Calculated properties

Formula & Symmetry & System & Method & Mean nearest-neighbour distance [Å] & Mean distance between the C site and its first-shell neighbors [Å] \\
\hline
orthorhombic Ta2C3 & Pnma & at the lattice parameters of Ta2N3 & GGA-PBEsol & 2.129 & 2.183 \\